Simulation summary

## monoclinic silver cadmium aluminum telluride (AgCdAlTe3) in #8
DFT (r2SCAN) results
electronic permittivity by r2SCAN: 7.70

## monoclinic KNbOI4 in #5
DFT (r2SCAN) results
electronic permittivity by r2SCAN: 5.88